Computed values

crystal; symmetry; system; functional; remark; result
PtSi; Pnma; unsupported (001) film with a thickness of 1.19 nm, made, 16-atomic-layer slab, Si-terminated on both sides, unrelaxed spacing of 0.66 Å to the subsurface Pt layer; PBEsol on rescaled r2SCAN geometries; this method missed its lab check on elements' work functions; work function 4.77 eV
TiN(111), with a full layer of O in the places of the next N, after adsorbing 12.9 Cl per nm²; -; 0.93 nm² cell; rev-vdW-DF2//r2SCAN+rVV10; a rebuilt layer, which a real surface needn't reach; "work function 6.96 eV; Φ(modified) − Φ(unmodified) 1.15 eV"
CHC adlayer on the Si/Ti-terminated C54-TiSi₂(131) surface (a < b < c); -; simulation cell of 1.11 nm² in the surface plane; rev-vdW-DF2; "the surface itself rearranges; lies above a mixture of thinner and denser layers in rev-vdW-DF2"; "electron work function at a surface coverage of 7.2 nm⁻² 3.96 eV; average Bader charge per adsorbate at a coverage of 7.2 nm⁻² -1.57 e"
CoSi2; Fm-3m; free-standing 3.99 nm thick (111) film, 39 atomic layers, both faces Si-terminated and cut 0.77 Å above the next Co layer; PBEsol on rescaled r2SCAN geometries; this method missed its lab check on elements' work functions; work function 5.13 eV
RhAl(110) slab with Al/Rh termination and a CN adsorbate layer; -; simulation cell of 1.01 nm² in the surface plane; rev-vdW-DF2; "at best metastable in rev-vdW-DF2; lies above a mixture of thinner and denser layers in rev-vdW-DF2; may be far too high, as forms that rebuild the surface were set aside"; "electron work function at a surface coverage of 12.9 nm⁻² 8.63 eV; average Bader charge per adsorbate at a coverage of 12.9 nm⁻² -0.62 e"
pseudomorphic Ni film on Pt(100); -; coverage of 1 monolayer; r2SCAN+rVV10; -; "work function 4.53 eV; nearest-neighbour distance between first-layer atoms and substrate Pt atoms 2.51 angstrom; mean Bader charge per first-layer atom 0.31 e; absolute value of the Hirshfeld-projected spin moment per atom, top layer 1.09 μ_B; top-layer d-band center, εd − EF -1.84 eV"
pseudomorphic Ti on Au(110); -; 2 monolayers; r2SCAN+rVV10; -; "work function 3.50 eV; nearest-neighbour distance between first-layer atoms and substrate Au atoms 2.78 angstrom; mean Bader charge per first-layer atom 0.76 e; absolute value of the Hirshfeld-projected spin moment per atom, top layer 1.71 μ_B; top-layer d-band center, εd − EF 1.08 eV"
AlTi; P4/mmm; unsupported (001) film with a thickness of 1.83 nm, made, 9-atomic-layer film, symmetric Al termination, indexed in the four-atom cell setting; RPBE on rescaled r2SCAN geometries; this method missed its lab check on elements' work functions; work function 3.96 eV
W; Im3̄m; unsupported (110) film with a thickness of 0.9 nm, made, thickness of 4 atomic planes; DFT-r2SCAN; this method missed its lab check on elements' work functions; work function 4.86 eV
adlayer of MoCp on Si-terminated hexagonal MoSi2(10-11); -; simulation cell of 1.07 nm² in the surface plane; rev-vdW-DF2; "the surface itself rearranges; may be far too high, as forms that rebuild the surface were set aside"; "electron work function at a surface coverage of 5.6 nm⁻² 3.94 eV; average Bader charge per adsorbate at a coverage of 5.6 nm⁻² 0.13 e"
an adlayer of atomic F on Si-terminated NiSi2(111); -; 1.15 nm² cell; rev-vdW-DF2; "the surface itself rearranges; may be far too high, as forms that rebuild the surface were set aside"; "electron work function at a surface coverage of 10.4 nm⁻² 6.77 eV; average Bader charge per adsorbate at a coverage of 10.4 nm⁻² -0.84 e; electron work function at a surface coverage of 13.0 nm⁻² 6.78 eV; average Bader charge per adsorbate at a coverage of 13.0 nm⁻² -0.84 e; electron work function at a surface coverage of 16.5 nm⁻² 6.98 eV; average Bader charge per adsorbate at a coverage of 16.5 nm⁻² -0.83 e"
F-covered Al(100) at a coverage of 0.8 F atoms/nm², starting from the clean surface; -; lateral cell area of 1.27 nm²; rev-vdW-DF2//r2SCAN+rVV10; r2SCAN+rVV10 missed its lab check on level shifts; "work function 4.45 eV; Φ(modified) − Φ(unmodified) 0.01 eV"
Pt; Fm3̄m; unsupported nanowire of diameter 0.58 nm with its axis along [111], made, 12 atoms in one repeat length; r2SCAN on rescaled PBEsol geometries; this method missed its lab check on elements' work functions; work function 5.20 eV
Cu; Fm-3m; free-standing 1.24 nm thick (111) film, 6 atomic layers, with 9 N atoms/nm² adsorbed in an ordered layer on the top face; DFT-r2SCAN; "this method missed its lab check on elements' work functions; the adsorbed layer is unstable against desorbing as molecules"; mean work function φ (upper and lower surfaces) 5.77 eV
Ru grown pseudomorphically on the clean (100) surface of cubic TaN; -; 2 ML coverage; r2SCAN+rVV10; "includes a change of the substrate itself; a form with a torn or sheared substrate is lower; a soft, vacancy-free slab, unlike the real crystal; the slab's layers can slide, which moves energies by 0.2 eV"; "work function 4.44 eV; nearest-neighbour distance between first-layer atoms and substrate N atoms 2.08 angstrom; mean Bader charge per first-layer atom -0.24 e; absolute value of the Hirshfeld-projected spin moment per atom, top layer 2.21 μ_B; top-layer d-band center, εd − EF -1.26 eV"
pseudomorphic Co on TiN(111), θ_O = 1 ML on the sites of the next N plane; -; 2 ML coverage; r2SCAN+rVV10; an idealized termination; "work function 3.86 eV; nearest-neighbour distance between first-layer atoms and substrate O atoms 1.97 angstrom; mean Bader charge per first-layer atom 0.26 e; absolute value of the Hirshfeld-projected spin moment per atom, top layer 2.06 μ_B; top-layer d-band center, εd − EF -1.99 eV"
Au; Fm3̄m; unsupported (100) film with a thickness of 0.41 nm, made, thickness of 2 atomic planes; PBEsol on rescaled r2SCAN geometries; this method missed its lab check on elements' work functions; work function 5.42 eV
CsCl-type RuSi(110) slab with Ru/Si termination and a NH₂ adsorbate layer; -; simulation cell of 0.97 nm² in the surface plane; rev-vdW-DF2; "at best metastable in rev-vdW-DF2; lies above a mixture of thinner and denser layers in rev-vdW-DF2"; "electron work function at a surface coverage of 13.4 nm⁻² 3.23 eV; average Bader charge per adsorbate at a coverage of 13.4 nm⁻² -0.61 e"
Ir; Fm-3m; free-standing 0.27 nm thick (110) film, 2 atomic layers; DFT-r2SCAN; this method missed its lab check on elements' work functions; work function 5.28 eV
an adlayer of PF3 on Ni/Si-terminated NiSi(010) (axes b < a < c); -; 1.16 nm² cell; rev-vdW-DF2; -; "electron work function at a surface coverage of 3.5 nm⁻² 5.40 eV; average Bader charge per adsorbate at a coverage of 3.5 nm⁻² -0.31 e; electron work function at a surface coverage of 6.1 nm⁻² 5.36 eV; average Bader charge per adsorbate at a coverage of 6.1 nm⁻² -0.20 e"
pseudomorphic Ir film on Pt(111); -; 3 ML coverage; r2SCAN+rVV10; the slab's magnetism may be an artefact; "work function 5.51 eV; nearest-neighbour distance between first-layer atoms and substrate Pt atoms 2.75 angstrom; mean Bader charge per first-layer atom 0.05 e; absolute value of the Hirshfeld-projected spin moment per atom, top layer 0.00 μ_B; top-layer d-band center, εd − EF -2.16 eV"
N-covered Mo(100) at a coverage of 15.2 N atoms/nm², starting from the clean surface; -; lateral cell area of 0.79 nm²; RPBE//r2SCAN+rVV10; "a rebuilt layer, which a real surface needn't reach; r2SCAN+rVV10 missed its lab check on level shifts; r2SCAN+rVV10's magnetism here may be an artefact"; "work function 3.79 eV; Φ(modified) − Φ(unmodified) -0.12 eV"
Os; P6₃/mmc; unsupported nanowire of diameter 0.96 nm with its axis along [21̄1̄0], made, 14 atoms in one repeat length; DFT-r2SCAN; "this method missed its lab check on elements' work functions; magnetic here, unlike the bulk, perhaps spuriously"; work function 4.97 eV
pseudomorphic Rh on monolayer WS2; -; 3 monolayers; r2SCAN+rVV10; -; "work function 4.65 eV; nearest-neighbour distance between first-layer atoms and substrate S atoms 2.31 angstrom; mean Bader charge per first-layer atom 0.04 e; absolute value of the Hirshfeld-projected spin moment per atom, top layer 1.43 μ_B; top-layer d-band center, εd − EF -1.49 eV"
one Ga atom on substrate-free graphene with a complex of one C vacancy and 3 N substitutionals on its rim sites; -; adsorbed state, 71-atom supercell of the sheet; r2SCAN+rVV10; -; vacuum level on the atom's side minus Fermi level 4.57 eV
layer of N,N'-dimethylacetamidinate adsorbed on Ru(101̄1); -; 1.59 nm² cell, Me-amd: N,N'-dimethylacetamidinate; rev-vdW-DF2; -; "electron work function at a surface coverage of 0.6 nm⁻² 4.37 eV; average Bader charge per adsorbate at a coverage of 0.6 nm⁻² -0.57 e; electron work function at a surface coverage of 1.3 nm⁻² 3.80 eV; average Bader charge per adsorbate at a coverage of 1.3 nm⁻² -0.64 e; electron work function at a surface coverage of 1.9 nm⁻² 3.38 eV; average Bader charge per adsorbate at a coverage of 1.9 nm⁻² -0.68 e"
layer of atomic chlorine adsorbed on silicon-terminated HfSi(210) (cell axes ordered b < c < a); -; simulation cell of 1.07 nm² in the surface plane; rev-vdW-DF2; "at best metastable in rev-vdW-DF2; may be far too high, as forms that rebuild the surface were set aside"; "electron work function at a surface coverage of 13.1 nm⁻² 5.96 eV; average Bader charge per adsorbate at a coverage of 13.1 nm⁻² -0.58 e"
cubic TaN(100) + 7.8 F/nm² (adsorbed on the bare surface); -; lateral cell area of 0.77 nm²; RPBE//r2SCAN+rVV10; "r2SCAN+rVV10's magnetism here may be an artefact; the starting surface has a lower form"; "work function 6.05 eV; Φ(modified) − Φ(unmodified) 3.11 eV"
pseudomorphic Ru on monolayer WS2; -; 2 monolayers; r2SCAN+rVV10; -; "work function 4.53 eV; nearest-neighbour distance between first-layer atoms and substrate S atoms 2.44 angstrom; mean Bader charge per first-layer atom 0.12 e; absolute value of the Hirshfeld-projected spin moment per atom, top layer 1.65 μ_B; top-layer d-band center, εd − EF -1.36 eV"
NZr; Fm3̄m; unsupported (110) film with a thickness of 0.65 nm, made, thickness of 4 atomic planes; PBEsol on rescaled r2SCAN geometries; this method missed its lab check on elements' work functions; work function 3.04 eV
adlayer of Me-amd on Ni-terminated δ-Ni2Si(100) (axes b < a < c); -; 1.57 nm² cell, Me-amd: N,N'-dimethylacetamidinate; rev-vdW-DF2; "the surface itself rearranges; a forced packing, past saturation"; "electron work function at a surface coverage of 4.5 nm⁻² 2.77 eV; average Bader charge per adsorbate at a coverage of 4.5 nm⁻² -0.64 e; electron work function at a surface coverage of 5.1 nm⁻² 3.25 eV; average Bader charge per adsorbate at a coverage of 5.1 nm⁻² -0.65 e"
Rh; Fm3̄m; unsupported nanowire of diameter 0.81 nm with its axis along [110], made, 10 atoms in one repeat length; PBEsol on rescaled r2SCAN geometries; this method missed its lab check on elements' work functions; work function 4.85 eV